First-principles data

Ba2MgSbO6 in Fm-3m by SCAN+rVV10 → density of states within about 0.4 eV of the Fermi level 0.652 states/eV per atom
PtS9SeSn4 in P3m1, neutral Sn-on-S antisite (site 5 of 9), 45-atom supercell, elemental reference states by optB88-vdW (remark: doubtful: it includes the strain energy of another functional's geometry) → formation energy 1.44 eV
S4Te2VZr2 in Cm by r²SCAN+D3(BJ) → formation energy -1.31 eV per atom
gadolinium copper germanide (GdCuGe) in P63/mmc by PBEsol+SOC → density of states within about 0.4 eV of the Fermi level 0.518 states/eV per atom, largest spin moment on one atom 6.759 μB, largest orbital moment on one atom, in size 0.047 μB
Sc-Au-Ag-Ga compound Sc4Au2AgGa in R-3m, (11-20) surface plane, 7.1 Å slab by hybrid DFT (HSE06) → work function 3.78 eV
MoTe2, Nb substituting for Mo in a sheet, 1 in 12 by DFT (PBEsol) → theoretical widest gap near the Fermi level 1.150 eV, theoretical gap between filled and empty levels 0.000 eV
barium strontium lanthanum oxide (Ba3SrLa2O6) in C2 by TM (remark: doubtful: it includes the strain energy of another functional's geometry) → formation energy -2.79 eV per atom
Zr-Ti-Ag compound Zr3Ti2Ag in P4/mmm, (101) surface plane, 11.9 Å slab by vdW-DF2 (remark: doubtful: it includes the strain energy of another functional's geometry) → surface energy 1.34 J/m²
ZrRhPdAu in Pmmm, neutral Pd vacancy, 32-atom cell, from the pure elements by MACE-MPA-0 (machine-learned potential) → formation energy 1.90 eV
As2MgPd7Sb2 in C2/m by hybrid DFT (HSE06) (remark: doubtful: it includes the strain energy of another functional's geometry) → formation energy -0.53 eV per atom
cobalt aluminum silicide (Co2AlSi), (110)-oriented film, roughly 8 angstroms thick, using the ordered phase's crystallographic axes, outermost aluminum atoms replaced by zinc by DFT (r2SCAN) → density of states within about 0.2 eV of the Fermi level 0.367 states/eV per atom, spin polarisation near the Fermi level -2.32 %, largest spin moment on one atom 0.962 μB
Au-Ag-Cu compound Au5Ag6Cu in Immm, (001) surface plane, 12.0 Å slab by hybrid DFT (HSE06) → work function 4.47 eV
Zr3AlCN in P-3m1, neutral C vacancy, 36-atom cell by hybrid DFT (HSE06) → density of states within about 0.4 eV of the Fermi level 0.355 states/eV per atom
Ir-Rh-Ni-Al compound IrRhNi2Al4 in P4/mmm by DFT (r2SCAN) → density of states within about 0.2 eV of the Fermi level 0.393 states/eV per atom
LaZn4 in Cmcm, (110) surface, 21.3 Å film by r²SCAN+SOC (remark: doubtful) → density of states within about 0.2 eV of the Fermi level 0.564 states/eV per atom
Mg-Y-Zn compound Mg3YZn3 in P63/m by DFT (r2SCAN) → formation energy -0.18 eV per atom
copper arsenide (Cu4As) in I4/m, (110) surface plane, 4.1 Å slab by hybrid DFT (HSE06) (remark: doubtful: it includes the strain energy of another functional's geometry) → surface energy 1.45 J/m²
lanthanum indium germanide (La3InGe) in Fmmm, (110) surface plane, 5.8 Å slab by DFT (PBEsol) → work function 3.05 eV
Zr-Ru-Rh compound Zr4RuRh3 in Amm2 by DFT (r2SCAN) → volume 17.9 Å³ per atom
La-Y-Au compound LaY4Au5, (110)-oriented film, thickness t ≈ 10 Å by DFT (PBEsol) (remark: doubtful) → density of states within about 0.2 eV of the Fermi level 0.897 states/eV per atom
Mg-In compound Mg8In3 in C2/m, (100) surface plane, 4.8 Å slab by DFT (PBEsol) (remark: doubtful) → density of states within about 0.2 eV of the Fermi level 0.508 states/eV per atom
cesium aluminum selenide (CsAlSe2) in C2/c, (100) surface plane, 10.6 Å slab by SOGGA → ionization potential 4.62 eV
barium manganese fluoride (BaMnF4) in Cmc21, Ni atom occupying a Mn lattice site, substituted fraction x = 1/4 by PBEsol+DMFT (remark: not the ground state) → largest lasting moment of a d shell in the paramagnet 4.913 μB, largest instantaneous moment of a d shell 4.922 μB
ordered Mg0.625Zn0.375O in I4/mmm by DFT (r2SCAN) → lattice constant a 5.984 Å, lattice constant c 8.457 Å